At the r²SCAN+rVV10 level, a surface O atom (bonded to 2 Zn, and to B of the adsorbate; 0.1 Å below the adsorbate-free surface's top heavy atom) beside the adsorbed product of the step O-H* + O-BCl2* → (O)2BCl* + HCl (earlier: BCl3 binds at O-H and loses Cl as HCl) on amorphous InGaZnO₄ with 6.9 OH groups/nm² (coverage 0.86 per nm²) (remark: one small patch, and a learned potential made the glass; the surface is metastable, as it has a lower form; the product may have lower forms) shows a shortest O–Zn bond length of 1.99 Å, a maximum O–Zn bond length of 2.03 Å and an O–B bond length to the adsorbate of 1.36 Å.